K2Pt2In in C2/c, (1 1 -1) slab; RPBE (remark: relaxed again to a b axis 7% longer than its try's); adsorption energy of atomic oxygen at the GGA-RPBE level 0.54 eV; CO adsorption energy using the revised PBE functional of Hammer, Hansen and Nørskov -1.58 eV; DFT-RPBE adsorption energy of atomic oxygen minus that of CO 2.12 eV